First-principles data

an O vacancy with added H near the interface of monoclinic HfO2(001) on amorphous SiO2 (0.8 Å from interface 2, on the monoclinic HfO2 side) was studied in HISS (remark: one site in one model; a metastable level in HSE06; the passivant doesn't stay bonded at the defect; includes a wider rearrangement of the stack; its depth differs with its charge; the same calculation in HSE06 missed its lab check), where its transition level above valence band of monoclinic HfO2 (+3/+2) equals 4.43 eV.